TaNbMo6 (P4/mmm) / HISS (remark: without LO-TO splitting) / highest-frequency Γ mode without LO–TO splitting: 282 1/cm
Tl2NaInF6 (No. 87) / SevenNet-l3i5 (machine-learned potential) (remark: without LO-TO splitting) / highest-frequency Γ mode without LO–TO splitting: 464 1/cm
beta-MoGe2 (I4/mmm) / LDA (remark: without LO-TO splitting) / highest-frequency Γ mode without LO–TO splitting: 267 1/cm
TaW2Ge6 (No. 21) / GGA-PBEsol (remark: without LO-TO splitting) / highest-frequency Γ mode without LO–TO splitting: 260 1/cm